Compound & Symmetry & Theory & Result & experiment \\
\hline
Ni7Sr3N4 & Immm & DFT-r2SCAN & density 5.50 g cm⁻³; energy relative to the most stable decomposition products 38 meV/atom; atomization energy per atom 4.46 eV atom⁻¹; DOS at EF 0.35 per eV per atom & - \\
Ti3Mg2O8 & P6_3mc & DFT-r2SCAN & density 3.77 g cm⁻³; energy relative to the most stable decomposition products 48 meV/atom; atomization energy per atom 6.30 eV atom⁻¹ & - \\
Cu2BaO2 & I4_1/amd & DFT-r2SCAN & density 5.98 g cm⁻³; energy relative to the most stable decomposition products -4 meV/atom; atomization energy per atom 4.60 eV atom⁻¹ & - \\
Ru2ZrBa3O9 & P6_3/mmc & DFT-r2SCAN & density 6.77 g cm⁻³; energy relative to the most stable decomposition products 6 meV/atom; atomization energy per atom 5.90 eV atom⁻¹; DOS at EF 0.28 per eV per atom & - \\
t-ZrO2 & - & r2SCAN+rVV10 & density 6.09 g cm⁻³; energy relative to the most stable decomposition products 20 meV/atom; atomization energy per atom 7.65 eV atom⁻¹ & density 6.1 g/cm³ (tetragonal, theoretical density); ZrO2 (phase not stated): cohesive energy 7.6 eV per atom \\
chalcopyrite GaLiSe2 & - & r2SCAN+rVV10 & density 4.24 g cm⁻³; energy relative to the most stable decomposition products -75 meV/atom; atomization energy per atom 3.56 eV atom⁻¹ & GaLiSe2 (Pna21): density 4.24 g/cm³ (single crystal, calculated from X-ray cell) \\
1T-PdTe2 & - & vdW-DF-cx & density 8.29 g cm⁻³; energy relative to the most stable decomposition products -47 meV/atom; DOS at EF 0.49 per eV per atom & density 8.3 g/cm³ (Cd(OH)2 (C6) type, single crystal, X-ray density) \\
Zr3BeO & Cmcm & DFT-r2SCAN & density 6.24 g cm⁻³; energy relative to the most stable decomposition products 8 meV/atom; atomization energy per atom 6.01 eV atom⁻¹; DOS at EF 0.77 per eV per atom & - \\
U2IrC2 & I4/mmm & DFT-r2SCAN & density 15.04 g cm⁻³; energy relative to the most stable decomposition products -32 meV/atom; atomization energy per atom 7.12 eV atom⁻¹; DOS at EF 0.67 per eV per atom & - \\
xenotime-type LuAsO4 & - & DFT-r2SCAN & density 6.91 g cm⁻³; energy relative to the most stable decomposition products -207 meV/atom; atomization energy per atom 5.67 eV atom⁻¹ & - \\
Ag2BeGeS4 & I-4 & r2SCAN+rVV10 & density 4.53 g cm⁻³; energy relative to the most stable decomposition products -2 meV/atom; atomization energy per atom 3.86 eV atom⁻¹ & - \\
BiSnK2 & Pbcm & DFT-r2SCAN & density 4.51 g cm⁻³; energy relative to the most stable decomposition products -15 meV/atom; atomization energy per atom 2.26 eV atom⁻¹; DOS at EF 0.18 per eV per atom & - \\
Hg2CuBS4 & I-42m & r2SCAN+rVV10 & density 6.53 g cm⁻³; energy relative to the most stable decomposition products 78 meV/atom; atomization energy per atom 3.30 eV atom⁻¹ & - \\
Mg2TeS & I-42d & r2SCAN+rVV10 & density 3.16 g cm⁻³; energy relative to the most stable decomposition products 55 meV/atom; atomization energy per atom 3.61 eV atom⁻¹ & - \\
Cu2CdSnTe2Se2 & C2 & r2SCAN+rVV10 & density 5.96 g cm⁻³; energy relative to the most stable decomposition products 24 meV/atom; atomization energy per atom 3.26 eV atom⁻¹ & - \\
HgCdSeS & R3m & DFT-r2SCAN & density 6.43 g cm⁻³; energy relative to the most stable decomposition products 46 meV/atom; atomization energy per atom 2.24 eV atom⁻¹ & - \\